First-principles data

## Cu3 La1 Si1 (#63)
r²SCAN results
enthalpy of formation: -0.35 eV per atom